{"compound": "ZrTi2S2Se4", "space_group": "P3m1", "method": "rVV10", "bulk modulus [GPa]": 37}
{"compound": "InAl6Sb7", "space_group": "R3m", "method": "DFT-PBEsol", "bulk modulus [GPa]": 52}
{"compound": "Mg2LaHgP3", "space_group": "P63/mmc", "method": "PET-MAD-S 1.6 (machine-learned potential)", "bulk modulus [GPa]": 60}
{"compound": "PtTeCl2", "space_group": "P21/m", "method": "rVV10", "bulk modulus [GPa]": 26}
{"compound": "HfTiMnPt", "space_group": "P4mm", "method": "DFT-PBEsol", "bulk modulus [GPa]": 197}
{"compound": "ScInTeS5", "space_group": "P1", "method": "DFT-r2SCAN", "bulk modulus [GPa]": 18}
{"compound": "NaGeAs", "space_group": "R3m", "method": "vdW-DF", "bulk modulus [GPa]": 29}
{"compound": "Y3Ir2CuAl3", "space_group": "P-62m", "method": "MACE-MPA-0 (machine-learned potential)", "bulk modulus [GPa]": 97}
{"compound": "YGaO2S", "space_group": "P4mm", "method": "DFT-PBEsol", "bulk modulus [GPa]": 115}
{"compound": "BaCa2LaAu", "space_group": "P4/mmm", "method": "DFT-PBEsol", "bulk modulus [GPa]": 28}
{"compound": "LaScAuSi2", "space_group": "I-4m2", "method": "DFT-PBEsol", "bulk modulus [GPa]": 101}
{"compound": "AgAl2S3I", "space_group": "Cm", "method": "DFT-PBEsol", "bulk modulus [GPa]": 41}